Cu3PS4 (P63mc) by r2SCAN+rVV10 → enthalpy of formation -0.35 eV/atom
LuAlO3 (lutetium orthoaluminate) (R3c) by DFT-r2SCAN → enthalpy of formation -3.56 eV/atom
LaYHf2Be5 intermetallic (P-3m1) by DFT-r2SCAN → enthalpy of formation -0.14 eV/atom
Li2SrIr intermetallic (R-3m) by DFT-r2SCAN → enthalpy of formation 0.02 eV/atom
kotoite-type trimagnesium diborate by DFT-PBEsol → enthalpy of formation -2.71 eV/atom
AcPtP (actinium platinum phosphide) (I4_1md) by DFT-r2SCAN → enthalpy of formation -1.48 eV/atom
Ca5Pd2Ge (calcium palladium germanide) (Ima2) by DFT-r2SCAN → enthalpy of formation -0.58 eV/atom
Ba2HgTeO6 (R-3) by r2SCAN+rVV10 → enthalpy of formation -2.01 eV/atom
Ba2CuScO4 (barium copper scandium oxide) (P4/mmm) by DFT-r2SCAN → enthalpy of formation -2.80 eV/atom
NiAs-type iron monoantimonide by DFT-r2SCAN → enthalpy of formation 0.09 eV/atom [experiment: formation enthalpy = -10 kJ/mol]
Li2MgCl4 (lithium magnesium chloride) (Imma) by r2SCAN+rVV10 → enthalpy of formation -2.17 eV/atom
BaSrPt intermetallic (F-43m) by DFT-PBE → enthalpy of formation -0.62 eV/atom
KW4P5 (P63/mmc), no spin by DFT-PBE → enthalpy of formation -0.40 eV/atom
MnCu4In intermetallic (P6_3mc) by DFT-r2SCAN → enthalpy of formation -0.06 eV/atom
Cr3GeC (Cmcm) by DFT-r2SCAN → enthalpy of formation -0.04 eV/atom
Ni2B2O (I4/mmm) by DFT-PBE → enthalpy of formation -0.66 eV/atom
matlockite (lead chloride fluoride) (P4/nmm) by r2SCAN+rVV10 → enthalpy of formation -2.09 eV/atom [experiment: formation enthalpy = -534.7 kJ/mol, or -1.847 eV/atom (298 K)]
MgPtF6 (magnesium platinum fluoride) (R-3) by DFT-r2SCAN → enthalpy of formation -2.42 eV/atom
Ba3Ag4S5 (R-3m) by r2SCAN+rVV10 → enthalpy of formation -1.28 eV/atom
Ca11Te9Cl4 (R-3m) by r2SCAN+rVV10 → enthalpy of formation -2.13 eV/atom
Rb2Te2S (Cc) by r2SCAN+rVV10 → enthalpy of formation -0.91 eV/atom
Pr6Pd13Cd4 intermetallic (Im-3m) by DFT-r2SCAN → enthalpy of formation -0.77 eV/atom
NbAs2 (niobium diarsenide) (C2/m) by DFT-r2SCAN → enthalpy of formation -0.61 eV/atom
LaPrMg4 (P4/nmm) by DFT-r2SCAN → enthalpy of formation -0.13 eV/atom